When Zr incorporated on the Hf sublattice (12-fold site) in trigonal Hf₆VAs₂ (P31m) (1 in 18) is calculated with LDA (remark: doubtful: it includes the strain energy of another functional's geometry), the substitutional energy is -0.01 eV. We ran r2SCAN+rVV10 on Nb incorporated on the Ta sublattice (site 2 of 2) in hexagonal TaZn₃ (P6₃/mmc) (1 in 12) and found that its substitutional energy is -0.40 eV. We ran HSE06+D3(BJ) on Sn incorporated on the In sublattice in trigonal InGa₅S₆ (P3m1) (1 in 4) (remark: doubtful: it includes the strain energy of another functional's geometry) and found that its substitutional energy is 1.68 eV. When Cs incorporated on the K sublattice in cubic ordered K₀.₅Na₀.₅TaO₃ (Fm-3m) (1 in 4) is calculated with PBEsol, the substitutional energy is 1.39 eV. We ran MACE-MPA-0 (machine-learned potential) on Pb incorporated on the In sublattice (4-fold site) in cubic Ni₃In₇ (Im-3m) (1 in 28) and found that its substitutional energy is 0.46 eV. When Pb incorporated on the Sn sublattice (site 2 of 3) in orthorhombic Ca₂RhIr₃Sn₄ (C222) (1 in 12) is calculated with r2SCAN+SOC (remark: doubtful: it includes the strain energy of another functional's geometry), the substitutional energy is 1.02 eV. When Si substituting for C (site 4 of 4) in Ta7VC8 (P-1) (1 in 16) is calculated with r2SCAN+SOC (remark: doubtful: it includes the strain energy of another functional's geometry), the substitutional energy is 2.86 eV. When a substitutional Mo dopant in platinum (1 in 27) is calculated with PBEsol (remark: doubtful), the substitutional energy is -1.68 eV. We ran r2SCAN on As substituting for P (next to 4 Nb, 4 P and 1 Ta) in TaNbSi2P2 (P4mm) (1 in 16) and found that its substitutional energy is 0.33 eV. When Li substituting for Na in CsRbNa2S2 (P4mm) (1 in 8) is calculated with r2SCAN, the substitutional energy is -0.15 eV. We ran PET-OMat-S (machine-learned potential) on S incorporated on the Se sublattice (site 3 of 3) in trigonal NbMoSe₃Te (P-3m1) (1 in 18) (remark: doubtful: it includes the strain energy of another functional's geometry) and found that its substitutional energy is -0.18 eV. When Te substituting for Se (site 1 of 3) in TaSn2S3Se3 (P3m1) (1 in 12) is calculated with HSE06+D3(BJ), the substitutional energy is 0.89 eV. When Ag incorporated on the Ti sublattice in B2 TiRu (1 in 16) is calculated with PBEsol, the substitutional energy is 2.83 eV. We ran PBEsol on Pd incorporated on the Nb sublattice in CrB-type niobium monoboride (1 in 14) and found that its substitutional energy is 2.46 eV. We ran r2SCAN on Ag incorporated on the Rh sublattice (12-fold site) in tetragonal YRh₃P (I4mm) (1 in 15) and found that its substitutional energy is 1.05 eV. We ran LDA on Cu incorporated on the Pd sublattice in tetragonal ZrPdIn₅ (P4/mmm) (1 in 4) (remark: doubtful: it includes the strain energy of another functional's geometry) and found that its substitutional energy is 1.50 eV. We ran r2SCAN on As incorporated on the Si sublattice in trigonal Ti₃FeAl₃Si₂ (P31m) (1 in 6) and found that its substitutional energy is -0.07 eV. When Ti incorporated on the Sc sublattice (8-fold site) in trigonal Sc₃Zn₂Ga (P-3m1) (1 in 18) is calculated with HSE06, the substitutional energy is 0.74 eV. We ran PET-OMat-S (machine-learned potential) on Hf incorporated on the Te sublattice (6-fold site) in rhombohedral Te₄O₉ (R-3) (1 in 16) (remark: doubtful: it includes the strain energy of another functional's geometry) and found that its substitutional energy is -5.58 eV. When P incorporated on the Se sublattice in tetragonal Zr₃Zn₄Se (I4/mcm) (1 in 4) is calculated with HSE06, the substitutional energy is -0.41 eV. We ran r2SCAN on Se substituting for As (site 3 of 3) in Al7N2As5 (Cm) (1 in 10) and found that its substitutional energy is -0.20 eV. When Ni incorporated on the Sn sublattice in 2H-stannic sulfide (1 in 9) is calculated with r2SCAN (remark: doubtful: it includes the strain energy of another functional's geometry), the substitutional energy is 1.11 eV. We ran r2SCAN+D3(BJ) on Ir incorporated on the W sublattice in 2H-tungsten(IV) selenide (1 in 8) and found that its substitutional energy is 3.04 eV. We ran r2SCAN+D3(BJ)-ATM+SOC on Ca substituting for Ta in TaAs (I41md) (1 in 18) (remark: doubtful: it includes the strain energy of another functional's geometry) and found that its substitutional energy is 1.08 eV. We ran HSE06 on Ca substituting for Nb in A15 Nb3Pt (Pm-3n) (1 in 24) and found that its substitutional energy is 1.90 eV. When P incorporated on the Te sublattice (site 2 of 2) in trigonal Sn₂AsTe (P-3m1) (1 in 9) is calculated with HSE06, the substitutional energy is 0.82 eV. When Zr incorporated on the Ta sublattice (site 2 of 2) in orthorhombic HfTa₂NbC₄ (Pmm2) (1 in 8) is calculated with PBEsol, the substitutional energy is -0.63 eV. When Pd incorporated on the Ag sublattice in trigonal Sr₆AgCu (P-31c) (1 in 4) is calculated with optB88-vdW (remark: doubtful: it includes the strain energy of another functional's geometry), the substitutional energy is -0.90 eV. When N incorporated on the O sublattice in tetragonal Ca₄AsBiO (I4mm) (1 in 5) is calculated with PBEsol, the substitutional energy is 4.50 eV. We ran AM05 on Bi incorporated on the Pb sublattice (site 1 of 3) in trigonal Pb₅SnTe₆ (P-3m1) (1 in 15) (remark: doubtful: it includes the strain energy of another functional's geometry) and found that its substitutional energy is 0.81 eV. When Zr incorporated on the Sc sublattice (next to 1 As, 3 P and 2 S) in triclinic Sc₆As₂P₃S (P-1) (1 in 18) is calculated with PBEsol, the substitutional energy is 0.51 eV. When Zr substituting for Ta in alpha-Ta2C (P-3m1) (1 in 18) is calculated with PBEsol, the substitutional energy is 0.23 eV.